compound	system	functional	mean length of the stretching bonds [Å]
α-cristobalite SiO2(101) with 4.9 single silanols per nm²	band of the Si-O stretch of O bonded to Hf and Si (mixed with the Hf-O stretch of O bonded to Hf and Si; one mode per cell) at the reacting site before the step O-HfI3* + H2O → O-HfI2(OH)* + HI (earlier: HfI4 binds at O-H and loses I as HI), 1.6 nm² cell	PBEsol	1.632